Computed values

With SevenNet-l3i5 (machine-learned potential), we obtain for a (100)-oriented surface of V10Mn (No. 12) (film thickness 13.7 Å) a surface energy of 3.03 J/m².
With SevenNet-0+D3(BJ) (machine-learned potential), we obtain for Ba2Sr2N2FBr (No. 10) a formation energy of -1.67 eV per atom.
With HISS, we obtain for Ga2Al4N3P3 (No. 8) a calculated widest gap near the Fermi level of 1.547 eV and a calculated gap between filled and empty levels of 1.547 eV.
Calculations on a (001)-oriented surface of Hf5C4N (No. 87) (film thickness 9.2 Å) with optPBE-vdW yield a work function of 3.69 eV.
With BEEF-vdW, we obtain for a (110) surface slab of BaPdGa (roughly 10 angstroms thick, using the ordered phase's crystallographic axes) a density of states within about 0.2 eV of the Fermi level of 0.668 states/eV per atom.
Calculations on Sr3Ag11 (No. 12) with optPBE-vdW yield a density of states within about 0.4 eV of the Fermi level of 0.334 states/eV per atom.
Calculations on a (11-20)-oriented surface of ordered YCuGe0.5Sn0.5 (No. 156) (film thickness 4.4 Å) with r2SCAN yield an electron affinity of 3.37 eV.
With PBEsol, we obtain for a (111)-oriented surface of K2PtCl6-type potassium hexachlorotitanate (film thickness 5.6 Å) a surface energy of 0.06 J/m².
With HSE06+D3(BJ), we obtain for a neutral vacancy on the tellurium sublattice (3-fold site) in beta-tellurium monoiodide (No. 12) (periodic cell with 24 atoms) a calculated widest gap near the Fermi level of 1.279 eV and a calculated gap between filled and empty levels of 1.279 eV. As measured, undoped TeI (β, C2/m) has a band gap of 0.78 eV (single crystal, thermal gap from conductivity, electrical conductivity vs temperature).
With MACE-MPA-0 (machine-learned potential), we obtain for an aluminum substitutional on indium in SrLa2InN (No. 10) (1 out of 6) a substitution energy of 0.65 eV.
With PBEsol, we obtain for the (100) surface of Fe2PtNi (I-4m2) (5.5 Å film) a work function of 4.78 eV.
Calculations on PtAg2Cu4 (No. 160) with rev-vdW-DF2 (remark: doubtful: it includes the strain energy of another functional's geometry) yield a formation energy of 0.03 eV per atom.